Relaxed structures from a DFT study of N on Si's site at the Si core of the Frank partial of vacancy type in SiC (P63mc)

They can include metastable forms and reference structures, such as a clean host or a free molecule. Learned potentials proposed many of the starting structures, and made any amorphous part.

The defect in the dipole's cell (C360NSi359, net moment 1 μB), relaxed in r2SCAN:
720
Lattice="15.9459 -19.0004 0.0069 16.0182 19.0004 0.1043 0 0 12.3107" pbc="T T T"
Si 10.636 -10.58 0.01
Si 14.175 -8.368 0.028
C 14.19 -6.49 0.042
Si 15.975 -5.931 0.049
Si 24.798 -8.029 0.07
C 24.797 -6.154 0.072
Si 26.511 -5.23 0.083
C 16.022 -4.061 0.067
C 10.705 -3.709 0.055
Si 17.785 -3.44 0.06
Si 12.544 -3.337 0.076
C 26.476 -3.275 0.088
C 17.864 -1.566 0.064
C 12.688 -1.51 0.142
Si 16.127 -0.936 0.092
C 16.134 0.93 0.101
Si 14.396 1.552 0.148
C 8.991 2.867 0.109
C 14.299 3.412 0.123
C 19.511 3.41 0.079
Si 26.597 3.368 0.128
Si 10.736 3.749 0.133
Si 16.038 4.057 0.101
C 26.619 5.264 0.112
C 10.692 5.609 0.101
Si 7.121 5.75 0.062
C 21.29 5.818 0.099
C 16.014 5.931 0.093
Si 23.09 6.284 0.139
Si 12.46 6.381 0.098
Si 17.775 6.568 0.088
C 7.13 7.659 0.062
C 23.084 8.173 0.111
C 12.469 8.261 0.087
C 17.77 8.462 0.083
Si 10.661 8.691 0.082
Si 15.993 9.081 0.083
C 10.662 10.576 0.071
Si 10.978 -0.869 0.204
C 24.771 3.005 0.194
C 11.045 0.92 0.26
Si 9.224 1.026 0.38
Si 25.051 1.169 0.427
Si 6.356 0.231 1.226
C 7.996 -3.322 1.41
Si 4.456 -2.305 1.435
C 4.493 -0.356 1.364
C 16.791 -16.748 1.507
C 18.623 -14.197 1.533
C 13.249 -14.02 1.541
Si 15.042 -13.476 1.54
C 9.725 -11.123 1.546
C 7.943 -8.398 1.522
C 6.163 -5.679 1.489
Si 7.968 -5.229 1.473
C 2.627 -2.9 1.47
Si 0.794 0.329 1.472
Si 27.229 0.624 1.519
N 23.776 0.696 1.461
Si 22.175 1.426 1.516
C 6.353 2.287 1.481
Si 2.671 2.881 1.489
Si 20.411 -13.515 1.551
C 15.047 -11.563 1.555
C 20.404 -11.585 1.574
Si 18.609 -10.995 1.564
Si 13.284 -10.828 1.556
C 18.596 -9.097 1.576
C 13.263 -8.935 1.564
C 23.925 -8.739 1.603
Si 16.827 -8.457 1.573
Si 22.121 -8.295 1.589
Si 11.511 -8.153 1.551
C 16.837 -6.568 1.586
C 22.12 -6.42 1.593
C 11.515 -6.269 1.559
Si 18.602 -5.939 1.589
Si 13.334 -5.834 1.582
Si 23.871 -5.673 1.606
C 18.635 -4.066 1.599
C 13.392 -3.984 1.612
C 23.845 -3.834 1.611
Si 15.176 -3.419 1.61
Si 20.385 -3.411 1.594
Si 9.814 -3.012 1.597
C 29.104 -2.915 1.619
Si 25.463 -2.829 1.606
C 15.272 -1.554 1.635
C 20.472 -1.548 1.587
Si 23.892 -1.023 1.627
Si 18.72 -0.942 1.6
C 30.899 -0.296 1.613
C 18.72 0.924 1.583
Si 16.974 1.561 1.628
Si 29.218 3.055 1.648
Si 8.041 3.311 1.624
C 22.123 3.278 1.615
C 16.904 3.437 1.636
Si 18.651 4.049 1.618
C 8.033 5.222 1.612
C 13.374 5.846 1.639
C 18.647 5.926 1.624
Si 9.78 6.103 1.633
Si 15.128 6.54 1.631
Si 20.423 6.497 1.626
C 9.799 7.989 1.621
Si 7.983 8.381 1.603
C 15.123 8.428 1.623
C 20.42 8.381 1.625
Si 23.996 8.708 1.643
Si 13.329 8.951 1.623
Si 18.658 9.074 1.62
C 13.316 10.853 1.614
C 18.642 10.974 1.612
Si 11.507 11.318 1.61
Si 22.202 11.409 1.615
Si 16.858 11.636 1.612
C 11.488 13.241 1.608
C 16.84 13.559 1.603
Si 13.214 14.106 1.609
Si 18.638 14.174 1.594
Si 14.97 16.765 1.601
Si 13.546 -0.915 1.676
C 13.571 0.928 1.7
C 27.415 2.584 1.673
C 11.682 3.324 1.681
Si 23.909 3.667 1.74
Si 13.413 3.993 1.661
C 23.945 5.556 1.693
Si 25.748 5.972 1.661
C 9.948 -1.179 1.774
Si 11.831 1.509 1.771
C 8.764 -0.069 2.031
C 7.284 -0.563 2.606
Si 7.18 -2.513 2.904
Si 3.566 0.307 2.94
C 8.829 -5.956 3.03
Si 5.312 -4.95 3.021
C 5.345 -3.004 2.981
C 1.718 -0.322 2.993
C 3.59 2.239 3.017
Si 5.408 2.91 3.031
C 14.049 -16.681 3.072
Si 15.881 -16.094 3.054
C 15.918 -14.17 3.073
Si 17.717 -13.554 3.076
Si 12.363 -13.324 3.082
C 17.719 -11.635 3.098
C 12.371 -11.404 3.089
Si 15.944 -10.967 3.097
Si 21.267 -10.88 3.119
Si 10.631 -10.581 3.084
C 15.934 -9.073 3.109
C 21.253 -8.99 3.123
C 10.597 -8.688 3.084
Si 14.175 -8.368 3.105
Si 19.471 -8.434 3.118
Si 24.796 -8.026 3.142
Si 8.844 -7.857 3.058
C 14.19 -6.49 3.119
C 19.475 -6.548 3.127
C 24.793 -6.15 3.143
Si 15.975 -5.931 3.127
Si 21.228 -5.866 3.133
Si 10.656 -5.575 3.096
Si 26.501 -5.226 3.142
C 16.022 -4.06 3.145
C 21.236 -4.005 3.139
C 10.705 -3.71 3.132
Si 17.785 -3.439 3.139
C 26.451 -3.273 3.139
Si 28.127 -2.296 3.147
C 17.863 -1.566 3.145
C 27.968 -0.229 3.15
Si 29.935 0.376 3.146
C 21.297 0.908 3.067
Si 19.552 1.549 3.121
Si 21.261 3.982 3.145
C 5.387 4.874 3.082
Si 7.121 5.75 3.139
C 7.129 7.659 3.139
C 10.66 10.577 3.146
Si 19.539 11.583 3.149
C 14.143 13.506 3.146
C 19.527 13.505 3.135
Si 15.926 14.194 3.141
C 15.899 16.123 3.135
Si 17.725 16.753 3.114
Si 12.544 -3.337 3.154
Si 22.967 -3.322 3.168
C 12.688 -1.51 3.22
C 23.066 -1.458 3.219
Si 16.126 -0.935 3.17
Si 21.304 -0.927 3.152
C 16.131 0.931 3.175
Si 14.394 1.552 3.224
C 8.991 2.867 3.187
Si 26.505 3.252 3.236
C 14.298 3.412 3.199
C 19.502 3.418 3.154
Si 10.737 3.75 3.21
Si 16.037 4.058 3.177
C 26.567 5.192 3.196
C 10.692 5.609 3.178
C 21.282 5.841 3.16
C 16.014 5.932 3.169
Si 23.085 6.3 3.201
Si 12.46 6.381 3.176
Si 17.775 6.57 3.163
C 23.082 8.182 3.18
C 12.468 8.261 3.164
C 17.77 8.463 3.16
Si 10.66 8.692 3.158
Si 21.326 8.945 3.165
Si 15.993 9.082 3.16
C 21.305 10.839 3.154
C 15.973 10.986 3.152
Si 14.173 11.563 3.151
Si 10.978 -0.868 3.281
C 11.045 0.92 3.337
C 24.649 2.868 3.381
Si 9.224 1.026 3.458
C 24.154 1.574 4.075
Si 6.356 0.231 4.303
C 4.493 -0.357 4.44
C 7.996 -3.322 4.487
C 2.626 -2.901 4.546
Si 4.456 -2.306 4.511
Si 0.779 0.328 4.543
Si 22.223 1.581 4.519
C 16.785 -16.751 4.583
C 18.621 -14.199 4.61
C 13.229 -14.043 4.618
Si 15.03 -13.49 4.614
Si 20.41 -13.516 4.628
C 15.039 -11.572 4.63
C 9.732 -11.11 4.624
Si 18.609 -10.995 4.641
Si 13.28 -10.831 4.628
C 13.262 -8.937 4.636
C 7.943 -8.396 4.598
Si 11.51 -8.153 4.626
C 11.514 -6.27 4.635
C 6.162 -5.679 4.566
Si 7.967 -5.229 4.55
C 6.352 2.287 4.559
Si 2.668 2.879 4.567
C 20.403 -11.585 4.65
C 18.597 -9.096 4.653
C 23.925 -8.74 4.678
Si 16.827 -8.457 4.65
Si 22.118 -8.3 4.667
C 16.838 -6.568 4.664
C 22.117 -6.431 4.671
Si 18.603 -5.939 4.667
Si 13.333 -5.834 4.659
Si 23.865 -5.698 4.686
C 18.634 -4.067 4.678
C 13.391 -3.984 4.689
C 23.842 -3.876 4.696
Si 15.175 -3.418 4.688
Si 20.381 -3.41 4.679
Si 9.814 -3.012 4.674
Si 25.475 -2.924 4.695
C 29.088 -2.91 4.684
C 15.271 -1.553 4.713
C 20.456 -1.55 4.684
Si 24.164 -1.047 4.719
Si 18.71 -0.938 4.687
C 30.864 -0.299 4.678
Si 27.079 0.585 4.724
C 18.695 0.928 4.66
Si 16.96 1.564 4.707
Si 29.185 3.024 4.72
Si 8.041 3.31 4.702
C 16.9 3.44 4.714
C 22.075 3.401 4.699
Si 13.414 3.993 4.738
Si 18.647 4.056 4.697
C 8.033 5.222 4.689
C 13.375 5.845 4.716
C 18.646 5.931 4.702
Si 25.751 5.989 4.737
Si 9.78 6.103 4.711
Si 15.129 6.54 4.708
Si 20.422 6.503 4.705
C 9.799 7.988 4.698
Si 7.984 8.38 4.679
C 15.124 8.428 4.7
C 20.422 8.386 4.703
Si 23.995 8.711 4.719
Si 13.329 8.95 4.701
Si 18.658 9.075 4.698
C 13.315 10.853 4.69
C 18.642 10.975 4.69
Si 11.506 11.317 4.681
Si 22.201 11.409 4.692
Si 16.858 11.636 4.689
C 11.484 13.241 4.672
C 16.839 13.559 4.68
Si 13.208 14.106 4.68
Si 18.637 14.174 4.671
Si 14.956 16.763 4.671
Si 13.545 -0.914 4.754
C 25.048 0.617 4.85
C 13.57 0.928 4.778
Si 11.831 1.509 4.849
C 27.361 2.521 4.757
C 11.682 3.325 4.758
Si 23.873 3.792 4.827
C 23.934 5.639 4.762
C 9.948 -1.179 4.851
C 8.764 -0.069 5.109
C 7.284 -0.563 5.684
Si 7.18 -2.513 5.982
Si 3.565 0.306 6.013
C 14.039 -16.691 6.145
Si 15.874 -16.098 6.13
C 15.914 -14.173 6.148
Si 8.844 -7.856 6.136
C 8.829 -5.956 6.108
Si 5.311 -4.95 6.098
C 5.345 -3.004 6.058
C 1.713 -0.324 6.064
C 21.31 0.93 6.073
C 3.59 2.238 6.093
Si 5.408 2.909 6.108
Si 17.714 -13.556 6.152
Si 12.384 -13.299 6.162
C 17.717 -11.637 6.174
C 12.385 -11.387 6.169
Si 15.941 -10.97 6.172
Si 21.266 -10.883 6.196
Si 10.637 -10.575 6.162
C 15.933 -9.075 6.184
C 21.252 -8.994 6.2
C 10.598 -8.683 6.162
Si 14.174 -8.369 6.18
Si 19.472 -8.434 6.195
Si 24.798 -8.036 6.22
C 14.19 -6.491 6.195
C 19.477 -6.546 6.205
C 24.797 -6.165 6.221
Si 15.975 -5.931 6.204
Si 21.232 -5.865 6.21
Si 10.656 -5.575 6.173
Si 26.511 -5.253 6.224
C 16.021 -4.06 6.223
C 21.247 -4 6.214
C 10.704 -3.71 6.21
Si 17.784 -3.439 6.218
Si 12.543 -3.336 6.232
Si 22.983 -3.311 6.236
C 26.474 -3.322 6.225
Si 28.134 -2.319 6.231
C 17.857 -1.566 6.226
Si 21.352 -0.908 6.195
C 27.985 -0.262 6.247
Si 29.932 0.362 6.226
Si 19.556 1.555 6.174
C 19.492 3.424 6.236
Si 21.242 4.003 6.239
C 5.387 4.873 6.159
Si 7.121 5.75 6.216
C 16.015 5.932 6.248
Si 17.776 6.571 6.243
C 7.129 7.658 6.216
C 12.47 8.259 6.242
C 17.771 8.464 6.238
Si 10.662 8.689 6.235
Si 21.323 8.951 6.246
Si 15.993 9.082 6.238
C 10.664 10.573 6.222
C 21.303 10.842 6.233
C 15.973 10.986 6.229
Si 14.172 11.561 6.227
Si 19.538 11.585 6.227
C 14.141 13.504 6.219
C 19.527 13.506 6.212
Si 15.924 14.193 6.216
C 15.895 16.122 6.206
Si 17.723 16.752 6.188
C 12.686 -1.51 6.297
C 23.143 -1.419 6.264
Si 16.122 -0.934 6.25
C 16.126 0.932 6.255
Si 14.391 1.553 6.303
C 8.991 2.867 6.264
Si 26.544 3.329 6.3
C 14.298 3.413 6.278
Si 10.737 3.749 6.288
Si 16.037 4.059 6.256
C 26.605 5.247 6.275
C 10.692 5.609 6.256
C 21.276 5.858 6.254
Si 23.076 6.326 6.289
Si 12.461 6.38 6.253
C 23.08 8.2 6.263
Si 10.977 -0.868 6.359
C 11.045 0.92 6.415
C 24.706 3.113 6.38
Si 9.224 1.026 6.535
Si 24.463 1.299 6.616
Si 6.356 0.231 7.379
C 4.492 -0.357 7.515
C 6.162 -5.678 7.645
Si 7.967 -5.229 7.628
C 7.996 -3.322 7.565
C 2.626 -2.901 7.621
Si 4.456 -2.306 7.588
Si 0.787 0.326 7.617
Si 22.174 1.52 7.595
C 6.353 2.287 7.636
Si 2.668 2.879 7.643
C 16.787 -16.752 7.658
C 18.621 -14.199 7.686
C 13.237 -14.039 7.697
Si 15.035 -13.488 7.694
Si 20.41 -13.517 7.705
C 15.043 -11.57 7.709
C 20.403 -11.587 7.727
C 9.734 -11.102 7.702
Si 18.608 -10.996 7.717
Si 13.287 -10.823 7.708
C 18.596 -9.096 7.729
C 13.264 -8.932 7.716
Si 16.827 -8.457 7.727
C 7.943 -8.393 7.679
Si 22.117 -8.306 7.744
Si 11.511 -8.15 7.705
C 16.839 -6.568 7.74
C 22.114 -6.438 7.748
C 11.514 -6.268 7.714
Si 18.605 -5.937 7.744
Si 13.333 -5.833 7.736
Si 20.389 -3.404 7.747
C 20.482 -1.541 7.735
C 18.707 0.928 7.727
Si 18.636 14.174 7.748
Si 14.966 16.758 7.748
C 23.925 -8.746 7.756
Si 23.862 -5.712 7.76
C 18.639 -4.064 7.753
C 13.391 -3.984 7.766
C 23.837 -3.893 7.769
Si 15.174 -3.418 7.765
Si 9.814 -3.012 7.752
Si 25.486 -2.972 7.771
C 29.102 -2.925 7.763
C 15.267 -1.553 7.79
Si 24.216 -1.107 7.831
Si 13.543 -0.914 7.832
Si 18.724 -0.937 7.754
C 30.886 -0.304 7.75
Si 27.186 0.528 7.849
Si 16.967 1.563 7.78
C 27.375 2.516 7.822
Si 29.194 3.025 7.797
Si 8.041 3.31 7.779
C 11.682 3.325 7.836
C 16.9 3.44 7.794
C 22.097 3.365 7.767
Si 13.414 3.993 7.817
Si 18.646 4.055 7.78
C 8.033 5.222 7.767
C 23.938 5.648 7.844
C 13.376 5.845 7.794
C 18.646 5.931 7.784
Si 25.759 6.001 7.816
Si 9.781 6.102 7.788
Si 15.13 6.539 7.787
Si 20.419 6.508 7.792
C 9.801 7.987 7.776
Si 7.984 8.377 7.757
C 15.126 8.426 7.778
C 20.42 8.389 7.787
Si 23.996 8.717 7.802
Si 13.331 8.947 7.778
Si 18.658 9.077 7.778
C 13.319 10.849 7.768
C 18.641 10.976 7.768
Si 11.509 11.308 7.762
Si 22.201 11.41 7.772
Si 16.857 11.636 7.766
C 11.491 13.226 7.757
C 16.838 13.559 7.756
Si 13.213 14.097 7.759
C 9.948 -1.179 7.929
C 13.57 0.929 7.857
Si 11.83 1.509 7.928
Si 23.884 3.804 7.882
C 25.271 0.44 8.036
C 8.764 -0.069 8.187
C 7.283 -0.563 8.761
C 5.344 -3.004 9.136
Si 7.179 -2.513 9.059
C 1.723 -0.322 9.139
Si 3.568 0.307 9.09
C 14.056 -16.69 9.221
Si 15.884 -16.095 9.207
C 15.92 -14.17 9.227
Si 17.718 -13.554 9.23
Si 12.389 -13.297 9.239
C 12.387 -11.384 9.246
Si 15.945 -10.968 9.25
Si 10.639 -10.571 9.241
C 10.599 -8.681 9.241
Si 8.845 -7.856 9.217
C 8.829 -5.955 9.187
Si 5.311 -4.949 9.176
C 21.282 0.911 9.168
C 3.591 2.239 9.17
Si 5.408 2.91 9.186
C 5.387 4.874 9.236
C 17.72 -11.636 9.252
Si 21.266 -10.884 9.274
C 15.934 -9.073 9.262
C 21.251 -8.997 9.278
Si 14.176 -8.366 9.258
Si 19.471 -8.435 9.272
Si 24.8 -8.041 9.297
C 14.19 -6.488 9.273
C 19.475 -6.548 9.282
C 24.801 -6.174 9.295
Si 15.975 -5.93 9.281
Si 21.23 -5.869 9.286
Si 10.656 -5.575 9.252
Si 26.518 -5.258 9.305
C 16.022 -4.06 9.299
C 21.243 -4.003 9.288
C 10.704 -3.709 9.288
Si 17.784 -3.438 9.291
Si 12.543 -3.337 9.309
Si 22.984 -3.325 9.309
C 26.49 -3.327 9.308
Si 28.165 -2.331 9.311
C 17.859 -1.565 9.292
C 23.145 -1.428 9.337
Si 16.124 -0.934 9.323
Si 21.349 -0.92 9.268
C 28.104 -0.274 9.33
Si 29.984 0.357 9.309
C 16.135 0.931 9.332
Si 19.549 1.548 9.258
C 8.991 2.867 9.342
C 19.502 3.418 9.313
Si 21.262 3.981 9.314
Si 16.038 4.057 9.336
C 10.692 5.609 9.334
Si 7.121 5.75 9.294
C 21.284 5.842 9.332
C 16.015 5.931 9.327
Si 12.461 6.379 9.332
Si 17.776 6.57 9.323
C 7.13 7.658 9.294
C 23.081 8.193 9.345
C 12.471 8.258 9.32
C 17.771 8.463 9.318
Si 10.664 8.688 9.315
Si 21.325 8.949 9.327
Si 15.994 9.081 9.316
C 10.666 10.57 9.304
C 21.304 10.841 9.312
C 15.974 10.985 9.307
Si 14.174 11.559 9.306
Si 19.538 11.585 9.306
C 14.144 13.501 9.299
C 19.526 13.506 9.29
Si 15.927 14.192 9.295
C 15.903 16.121 9.284
Si 17.728 16.753 9.265
C 12.687 -1.51 9.376
Si 10.977 -0.868 9.437
Si 14.396 1.552 9.381
C 24.72 3.072 9.419
Si 26.56 3.319 9.363
C 14.298 3.412 9.357
Si 10.737 3.749 9.366
C 26.61 5.243 9.35
Si 23.083 6.316 9.373
C 11.045 0.92 9.493
Si 9.224 1.026 9.613
Si 24.501 1.248 9.65
Si 6.355 0.231 10.458
C 7.996 -3.321 10.643
C 4.492 -0.356 10.595
C 16.795 -16.748 10.737
C 6.162 -5.678 10.723
Si 7.967 -5.228 10.707
C 2.626 -2.9 10.701
Si 4.456 -2.305 10.667
Si 0.805 0.327 10.696
Si 22.204 1.487 10.662
C 6.352 2.288 10.714
Si 2.672 2.881 10.721
C 18.624 -14.197 10.765
C 13.244 -14.033 10.774
Si 15.041 -13.484 10.771
Si 20.411 -13.515 10.784
C 15.046 -11.567 10.787
C 20.404 -11.585 10.807
C 9.733 -11.105 10.776
Si 18.61 -10.995 10.796
Si 13.289 -10.82 10.785
C 18.596 -9.097 10.807
C 13.265 -8.93 10.794
C 23.926 -8.741 10.837
Si 16.827 -8.457 10.805
C 7.943 -8.397 10.758
Si 22.116 -8.307 10.821
Si 11.511 -8.151 10.785
C 16.837 -6.569 10.818
C 22.112 -6.442 10.825
C 11.515 -6.268 10.792
Si 18.602 -5.94 10.821
Si 13.334 -5.834 10.815
Si 23.864 -5.725 10.831
C 18.632 -4.068 10.829
C 13.392 -3.984 10.844
C 23.84 -3.918 10.834
Si 15.176 -3.418 10.842
Si 20.379 -3.412 10.821
Si 9.814 -3.012 10.83
Si 25.481 -2.979 10.843
C 29.116 -2.928 10.846
C 20.457 -1.552 10.798
Si 18.713 -0.941 10.825
C 30.927 -0.3 10.831
C 18.713 0.925 10.816
C 22.121 3.334 10.842
C 8.033 5.222 10.845
Si 7.985 8.379 10.836
C 13.317 10.852 10.847
C 18.642 10.974 10.846
Si 11.508 11.314 10.846
Si 22.202 11.41 10.85
Si 16.858 11.635 10.845
C 11.489 13.238 10.847
C 16.839 13.559 10.836
Si 13.217 14.098 10.841
Si 18.637 14.174 10.826
Si 14.981 16.761 10.829
C 15.272 -1.553 10.867
Si 24.21 -1.125 10.908
Si 13.547 -0.915 10.909
Si 27.265 0.5 10.884
C 13.573 0.928 10.934
Si 16.971 1.562 10.864
C 27.394 2.518 10.895
Si 29.21 3.03 10.872
Si 8.041 3.311 10.857
C 11.682 3.324 10.914
C 16.904 3.438 10.872
Si 13.414 3.993 10.895
Si 18.653 4.049 10.857
C 23.95 5.61 10.923
C 13.375 5.845 10.873
C 18.648 5.926 10.862
Si 25.762 5.999 10.889
Si 9.78 6.102 10.867
Si 15.128 6.539 10.865
Si 20.426 6.493 10.871
C 9.8 7.987 10.855
C 15.124 8.427 10.856
C 20.422 8.379 10.865
Si 23.996 8.711 10.881
Si 13.33 8.949 10.856
Si 18.659 9.073 10.856
C 9.948 -1.179 11.007
Si 11.832 1.509 11.005
Si 23.917 3.749 10.955
C 25.362 0.377 11.053
C 8.764 -0.069 11.265
C 7.283 -0.562 11.839
Si 7.179 -2.512 12.137
C 5.344 -3.004 12.214
C 1.723 -0.321 12.226
Si 3.569 0.308 12.172
C 3.592 2.24 12.25
C 14.062 -16.68 12.302
Si 15.887 -16.089 12.285
C 15.923 -14.165 12.306
Si 17.72 -13.552 12.308
Si 12.399 -13.286 12.315
C 17.721 -11.634 12.33
C 12.389 -11.379 12.322
Si 15.945 -10.966 12.329
C 15.934 -9.072 12.34
C 10.598 -8.686 12.32
Si 8.845 -7.856 12.293
C 8.829 -5.956 12.264
Si 10.657 -5.574 12.33
Si 5.311 -4.95 12.254
C 23.059 -1.518 12.345
Si 21.317 -0.942 12.324
C 21.336 0.898 12.266
Si 19.575 1.542 12.34
Si 5.409 2.91 12.264
C 5.388 4.875 12.315
Si 17.729 16.754 12.347
Si 21.267 -10.881 12.354
C 21.252 -8.992 12.358
Si 19.469 -8.437 12.351
C 19.471 -6.553 12.36
Si 21.223 -5.875 12.362
C 21.227 -4.019 12.363
Si 22.962 -3.357 12.359
Si 28.177 -2.308 12.385
C 28.17 -0.258 12.379
Si 30.007 0.363 12.379
Si 21.278 3.949 12.39
Si 21.328 8.943 12.402
C 21.306 10.837 12.389
C 15.974 10.985 12.385
Si 14.174 11.562 12.385
Si 19.54 11.583 12.383
C 14.145 13.504 12.381
C 19.527 13.505 12.368
Si 15.928 14.193 12.375
C 15.903 16.123 12.369
